[r²SCAN] tetragonal NbIr4Zn3 (P4/mmm, No. 123): distance between the nearest iridium and zinc atoms = 2.62 Å, distance between the nearest niobium and iridium atoms = 2.66 Å
[r²SCAN] hexagonal ZrTa2 (P6_3/mmc, No. 194): d_NN(Ta–Ta) = 2.72 Å, distance between the nearest zirconium and tantalum atoms = 3.21 Å
[r²SCAN] tetragonal Pt2AgIn (P4/mmm, No. 123): distance between the nearest platinum and silver atoms = 2.84 Å, distance between the nearest platinum and indium atoms = 2.84 Å
[r²SCAN] MnFe3 (P-6m2): d_NN(Fe–Fe) = 2.61 Å, d_NN(Mn–Mn) = 2.61 Å
[r²SCAN] La2PdPt3Sn2 (P3m1): distance between the nearest platinum and tin atoms = 2.74 Å, distance between the nearest palladium and tin atoms = 2.78 Å, distance between the nearest lanthanum and platinum atoms = 3.10 Å
[r²SCAN+U] AgPuCl6 (R-3): distance between the nearest plutonium and chlorine atoms = 2.54 Å, distance between the nearest silver and chlorine atoms = 2.67 Å
[r²SCAN+rVV10] monoclinic C12H10B2N2O2 (P2_1/c, No. 14): distance between the nearest hydrogen and nitrogen atoms = 1.01 Å, distance between the nearest carbon and hydrogen atoms = 1.08 Å, distance between the nearest carbon and oxygen atoms = 1.37 Å, distance between the nearest carbon and nitrogen atoms = 1.39 Å, distance between the nearest boron and oxygen atoms = 1.42 Å
[r²SCAN] cubic LaIr4In (F-43m, No. 216): d_NN(Ir–Ir) = 2.66 Å, distance between the nearest iridium and indium atoms = 3.14 Å, distance between the nearest lanthanum and iridium atoms = 3.15 Å
[r²SCAN] tetragonal Ra2ScO3F (I4mm, No. 107): distance between the nearest scandium and oxygen atoms = 2.01 Å, distance between the nearest scandium and fluorine atoms = 2.44 Å, distance between the nearest radium and oxygen atoms = 2.78 Å, distance between the nearest radium and fluorine atoms = 2.80 Å
[r²SCAN] monoclinic KPb2NpO6 (C2/m, No. 12): distance between the nearest neptunium and oxygen atoms = 1.85 Å, distance between the nearest lead and oxygen atoms = 2.35 Å, distance between the nearest potassium and oxygen atoms = 2.70 Å
[r²SCAN] LaAu5S4 (P-1): distance between the nearest gold and sulfur atoms = 2.31 Å, distance between the nearest lanthanum and sulfur atoms = 2.91 Å
[r²SCAN] La6Co13Tl (I4/mcm): d_NN(Co–Co) = 2.36 Å, distance between the nearest lanthanum and cobalt atoms = 3.05 Å, distance between the nearest lanthanum and thallium atoms = 3.41 Å
[r²SCAN+rVV10] CsRbCuAs (P21/m): distance between the nearest copper and arsenic atoms = 2.31 Å, distance between the nearest rubidium and arsenic atoms = 3.51 Å, distance between the nearest cesium and copper atoms = 3.57 Å
[r²SCAN+rVV10] monoclinic C4H8N2O (P2_1/c, No. 14): distance between the nearest hydrogen and nitrogen atoms = 1.02 Å, distance between the nearest carbon and hydrogen atoms = 1.09 Å, distance between the nearest carbon and oxygen atoms = 1.24 Å, distance between the nearest carbon and nitrogen atoms = 1.36 Å
[r²SCAN+rVV10] orthorhombic K6Pd3Br4Cl8 (Amm2, No. 38): distance between the nearest palladium and chlorine atoms = 2.31 Å, distance between the nearest palladium and bromine atoms = 2.44 Å, distance between the nearest potassium and chlorine atoms = 3.17 Å
[r²SCAN+rVV10] trigonal CsTlHgCl6 (P312, No. 149): distance between the nearest thallium and chlorine atoms = 2.61 Å, distance between the nearest mercury and chlorine atoms = 2.67 Å, distance between the nearest cesium and chlorine atoms = 3.43 Å
[r²SCAN] orthorhombic Sc3IrGa2AlGe2 (Amm2, No. 38): distance between the nearest iridium and aluminum atoms = 2.54 Å, distance between the nearest gallium and germanium atoms = 2.59 Å, distance between the nearest scandium and iridium atoms = 2.74 Å
[r²SCAN] SrCrThN4 (P21/m): distance between the nearest chromium and nitrogen atoms = 1.71 Å, distance between the nearest thorium and nitrogen atoms = 2.39 Å, distance between the nearest strontium and nitrogen atoms = 2.72 Å
[r²SCAN] orthorhombic Pd5Cu6Zn (Immm, No. 71): distance between the nearest palladium and copper atoms = 2.56 Å, distance between the nearest copper and zinc atoms = 2.63 Å
[r²SCAN] tetragonal CaNi2SiP (P4/nmm, No. 129): distance between the nearest nickel and phosphorus atoms = 2.27 Å, distance between the nearest nickel and silicon atoms = 2.32 Å, distance between the nearest calcium and phosphorus atoms = 2.95 Å
[r²SCAN+U] monoclinic Sr2NiWO6 (C2/m, No. 12): distance between the nearest tungsten and oxygen atoms = 1.92 Å, distance between the nearest nickel and oxygen atoms = 2.06 Å, distance between the nearest strontium and oxygen atoms = 2.54 Å
[r²SCAN+U] triclinic CoSnF4 (P-1, No. 2): distance between the nearest cobalt and fluorine atoms = 2.01 Å, distance between the nearest tin and fluorine atoms = 2.10 Å
[r²SCAN] hexagonal LiSrP (P-6m2, No. 187): distance between the nearest lithium and phosphorus atoms = 2.47 Å, distance between the nearest lithium and strontium atoms = 3.26 Å
[r²SCAN+rVV10] BiSn5Se7 (Cmcm): distance between the nearest tin and selenium atoms = 2.80 Å, distance between the nearest bismuth and selenium atoms = 2.91 Å
[r²SCAN+rVV10] monoclinic K2NdErTe4 (P2/m, No. 10): distance between the nearest erbium and tellurium atoms = 3.08 Å, distance between the nearest neodymium and tellurium atoms = 3.16 Å, distance between the nearest potassium and tellurium atoms = 3.45 Å
[r²SCAN+U] tetragonal ZnCoGeO4 (P4_122, No. 91): distance between the nearest germanium and oxygen atoms = 1.87 Å, distance between the nearest cobalt and oxygen atoms = 1.98 Å, distance between the nearest zinc and oxygen atoms = 2.04 Å
[r²SCAN] orthorhombic Sc2NiPd5 (Pbam, No. 55): distance between the nearest nickel and palladium atoms = 2.68 Å, distance between the nearest scandium and palladium atoms = 2.72 Å
[r²SCAN+rVV10] monoclinic Ba6AsP2O (P2_1/c, No. 14): distance between the nearest barium and oxygen atoms = 2.69 Å, distance between the nearest barium and arsenic atoms = 3.13 Å, distance between the nearest barium and phosphorus atoms = 3.22 Å
[r²SCAN+rVV10] monoclinic La6IrCl11 (C2/m, No. 12): distance between the nearest lanthanum and iridium atoms = 2.57 Å, distance between the nearest lanthanum and chlorine atoms = 2.88 Å
[r²SCAN+rVV10] (XeF2)(N2O4) (P-1): distance between the nearest nitrogen and oxygen atoms = 1.19 Å, distance between the nearest xenon and fluorine atoms = 2.01 Å
[r²SCAN] SrSO4 (Cmcm): distance between the nearest sulfur and oxygen atoms = 1.48 Å, distance between the nearest strontium and oxygen atoms = 2.51 Å
[r²SCAN] Sc2Rh3Si5 (Ibam): distance between the nearest rhodium and silicon atoms = 2.27 Å, distance between the nearest scandium and silicon atoms = 2.90 Å